Crystal & Space group & Case & Functional & Remark & Result \\
\hline
Zr$_{2}$CSb & #194 & - & BLYP & - & E$_{form}$ -0.80 eV per atom \\
potassium lithium iridium chloride K$_{2}$LiIrCl$_{6}$ & #87 & in the unit cell of Rb$_{2}$LiIrCl$_{6}$ & HSE06 & - & theoretical smallest direct gap 3.127 eV \\
barium magnesium germanide BaMgGe & #129 & - & HSE12+SOC & - & average DOS within approximately ±0.4 eV of the Fermi level 0.064 states/eV per atom \\
Mg2ZrS2O2 & Cm & - & PBEsol & - & volume 17.4 Å³ per atom \\
intermetallic ZrPtNi$_{4}$ & #216 & - & HSE03 & - & lowest optical-branch frequency at the BZ center (negative for an imaginary mode) 124.3 cm-1 \\
ordered W$_{0.75}$Mo$_{0.25}$S$_{0.75}$Se$_{1.25}$ & #156 & +2% (0001) biaxial strain, out-of-plane dimension fixed & GFN1-xTB (tight binding) & doubtful: it relaxed to a cell whose proportions differ from the given one's by over 8% & strain energy E$_{s}$ 8.996 meV atom⁻¹; mean in-plane stress σ$_{∥}$ (positive = tensile) 3.798 GPa \\
ordered Al$_{0.75}$Ga$_{0.25}$N & #215 & - & PET-MAD-S 1.6 (machine-learned potential) & - & direction-averaged lattice contribution to the thermal conductivity at 300 K 120.1 W/(m·K); isotopically pure lattice thermal conductivity κ$_{pure}$ at 300 K, averaged over x, y and z 126.3 W/(m·K) \\
Cs$_{2}$SiCl$_{5}$I & #107 & - & HSE06 & - & average electron effective mass 0.62 m0 \\
beryllium zinc sulfide BeZn$_{3}$S$_{4}$ & #215 & - & SevenNet-0 (machine-learned potential) & - & volume 18.6 Å³ per atom \\
sodium rhodium sulfide NaRhS$_{2}$ & #166 & - & TM & - & average electron effective mass 0.38 m0 \\
NaLiAg2HfS4 & P-42m & - & AM05 & - & S-wave velocity of the polycrystalline material 1.670 km/s; Debye temperature Θ$_{D}$ from the average sound velocity 192.0 K \\
Tl3BiTe4 & I4/mmm & - & OFR2 & - & volume 32.4 Å³ per atom \\
intermetallic Ru$_{7}$Pd & #229 & in the unit cell of Fe$_{7}$Pd & PBEsol+DMFT & - & largest screened d-shell local moment in the paramagnetic phase 0.385 μ_B; largest unscreened (instantaneous) d-shell local moment 1.603 μ_B; quasiparticle mass renormalisation 1.379 \\
gadolinium scandium oxide Gd$_{3}$ScO & #221 & external pressure of 1.5 GPa & PBEsol & not the ground state & volume 22.0 Å³ per atom \\
ordered Mg$_{0.25}$Zn$_{0.75}$S & #115 & - & PBEsol & without LO-TO splitting & highest optical phonon frequency at Γ 398 cm-1 \\
CaNO₂Ta & P4mm & - & HSE06 & - & volume 13.4 Å³ per atom \\